formula; symmetry; case; method; result
tetragonal VPd₁₂Ag₃; P4/mmm; -; r2SCAN; density of states within about 0.4 eV of the Fermi energy 0.924 states/eV per atom
hexagonal CaNi₂Zn₃; P6/mmm; -; r2SCAN; density of states within about 0.4 eV of the Fermi energy 0.472 states/eV per atom
tetragonal TaSiC₂; P-4m2; -; optB88-vdW; density of states within about 0.4 eV of the Fermi energy 0.277 states/eV per atom
hexagonal Co₆BGe₂; P-62m; -; AM05; "density of states within about 0.4 eV of the Fermi energy 1.238 states/eV per atom; near-E_F spin polarization -55.47 %; max. atomic spin moment m_s 1.038 μB"
monoclinic In₅Ga₂Sn₄; C2/m; germanium at the tin position (Ge(Sn)) (8-fold site), 1 of 12 replaced; MS-B86bl; density of states within about 0.4 eV of the Fermi energy 0.457 states/eV per atom
GdLa3O; Cmmm; Y substituting for Gd, 1 in 6; PBEsol; "density of states within about 0.4 eV of the Fermi energy 1.185 states/eV per atom; near-E_F spin polarization -3.49 %; cell spin magnetic moment 7.273 μB; max. atomic spin moment m_s 7.402 μB"
hexagonal CaNi₄B; P6/mmm; carbon at the boron position (C(B)), 1 of 6 replaced; r2SCAN; density of states within about 0.4 eV of the Fermi energy 0.850 states/eV per atom
trigonal La₃Pt₉AlB₂; P-3m1; -; HSE12; density of states within about 0.4 eV of the Fermi energy 0.211 states/eV per atom
tetragonal Sc₃Ru₂Ni; P4/mmm; iron at the nickel position (Fe(Ni)), 1 of 4 replaced; r2SCAN+rVV10; "density of states within about 0.4 eV of the Fermi energy 0.478 states/eV per atom; near-E_F spin polarization -7.77 %; cell spin magnetic moment 2.495 μB; max. atomic spin moment m_s 2.841 μB"
tetragonal Hf₄NbC₄; I4/m; molybdenum at the niobium position (Mo(Nb)), 1 of 4 replaced; LDA; density of states within about 0.4 eV of the Fermi energy 0.407 states/eV per atom
Ga4Al4N5As3; Cm; -; r2SCAN; density of states within about 0.4 eV of the Fermi energy 0.054 states/eV per atom
orthorhombic IrRh₂CoO₈; Cmmm; neutral nitrogen interstitial (Nᵢ), periodic cell with 24 atoms; PBEsol; density of states within about 0.4 eV of the Fermi energy 0.510 states/eV per atom